According to r2SCAN meta-GGA, the (01-15) surface plane of yttrium manganese germanide Y$_2$Mn$_3$Ge (space group R-3m) has an E$_{surf}$ of 1.24 J/m^2.

At the GGA-PBEsol level, the Zr-Fe-Bi compound ZrFeBi (space group F-43m) shows a total magnetic moment per atom of 0.33 μ_B/atom.

According to r²SCAN+rVV10, the platinum copper antimonide Pt$_4$CuSb$_3$ (space group R-3m) has a volume per atom of 18.8 A^3/atom.

At the r²SCAN+rVV10 level, the aluminum tin arsenide Al$_2$SnAs$_2$ (space group I4$_1$md) shows a ΔE$_f$ of -0.29 eV per atom.

At the r2SCAN meta-GGA level, the (100) surface plane of niobium bismuth antimonide Nb$_6$BiSb (space group Pm-3) shows an E$_{surf}$ of 2.02 J/m^2.

At the r²SCAN+rVV10 level, the bismuth scandium oxide BiSc$_2$O$_5$ (space group Cc) shows a crystallographic density D$_x$ of 6.14 g/cm^3, a formation energy ΔE$_{cp}$ relative to the most competing phases of 58 meV/atom and an E$_{coh}$ of 5.98 eV per atom.

According to r2SCAN meta-GGA, the (100) surface plane of Ca-Mn-Al compound Ca$_2$MnAl$_3$ (space group P4$_3$32) has a WF of 3.08 eV.

At the r2SCAN meta-GGA level, the Ca-Bi compound CaBi (space group P6$_3$/mmc) (no spin) shows a volume per atom of 34.3 A^3/atom.